Computed values

* ZrMnSi [Pnma], (210) surface: DFT (r2SCAN) surface energy 1.9 J/m²
* BeCdSn2P4 [I-4], (100) surface: DFT (r2SCAN) surface energy 0.8 J/m²
* TlV3O8 [P21/m], (10-2) surface: DFT (r2SCAN) surface energy 0.3 J/m²
* C8O4Se2 [Pnnm], (102) surface: r²SCAN+rVV10 surface energy 0.2 J/m²
* BaRh2P2 [I4/mmm], (105) surface: DFT (r2SCAN) surface energy 0.8 J/m²
* VTe2I2 [C2/m], (22-1) surface: r²SCAN+D4 surface energy 0.2 J/m²
* Ni2TaAl [Fm-3m], (111) surface, no spin: DFT (r2SCAN) surface energy 2.3 J/m²
* Y8CoNi8Bi7 [F-43m], (100) surface: DFT (r2SCAN) surface energy 1.1 J/m²
* Sc4BiSe2 [Cmcm], (130) surface: DFT (r2SCAN) surface energy 0.7 J/m²
* Hf2GaGe [P21/m], (012) surface: DFT (r2SCAN) surface energy 1.6 J/m²
* Sc2NiAg [P4/mmm], (110) surface, no spin: DFT (r2SCAN) surface energy 1.3 J/m²
* Nb3N [Pnma], (210) surface: DFT (LDA) surface energy 2.7 J/m²
* ScZr2Si2 [P4/mbm], (210) surface: DFT (r2SCAN) surface energy 2.0 J/m²
* La2ZnO4 [Cmce], (111) surface: DFT (r2SCAN) surface energy 0.9 J/m²
* NaPt2Ga4 [Pnma], (001) surface: DFT (r2SCAN) surface energy 0.8 J/m²
* PtGa15Sn8O32 [P1], (110) surface: DFT (r2SCAN) (remark: may be polar) surface energy 0.9 J/m²
* Ti4GeSi7 [I212121], (211) surface: DFT (r2SCAN) surface energy 1.9 J/m²
* Sc6Rh2Al [Immm], (110) surface: DFT (r2SCAN) surface energy 1.4 J/m²
* SrSmAl3O7 [Cmm2], (021) surface: DFT (r2SCAN) (remark: may be polar) surface energy 1.6 J/m²
* Dy2Rh3Si [R-3m], (20-25) surface: DFT (r2SCAN) surface energy 1.7 J/m²
* Ca16NiSi7O32 [P1], (11-1) surface: DFT (r2SCAN) surface energy 1.1 J/m²
* CaMg11Al [C2/m], (111) surface: DFT (r2SCAN) surface energy 0.8 J/m²
* Ti9C2N4 [P-3c1], (11-22) surface: DFT (PBEsol) surface energy 2.6 J/m²
* YGa2 [P6/mmm], (11-22) surface: DFT (r2SCAN) surface energy 1.2 J/m²
* MnFeAs [P-62m], (11-22) surface: DFT (r2SCAN) surface energy 1.1 J/m²
* SnTe5 [C2], (110) surface: DFT (r2SCAN) surface energy 0.1 J/m²
* In7Te10 [R32], (21-31) surface: DFT (r2SCAN) (remark: perhaps lowered by a distortion) surface energy 0.3 J/m²
* CaMoO3 [Pnma], (121) surface: r²SCAN+U+rVV10 surface energy 1.6 J/m²
* Na5BaI7 [Cmcm], (001) surface: r²SCAN+rVV10 surface energy 0.3 J/m²
* Mo2Co3Si [P63/mmc], (10-13) surface: DFT (r2SCAN) surface energy 2.7 J/m²
* HgBeSi2N4 [I-4], (101) surface: DFT (r2SCAN) (remark: may be polar) surface energy 1.6 J/m²
* Zr5CSb3 [P63/mcm], (21-30) surface: DFT (r2SCAN) surface energy 1.2 J/m²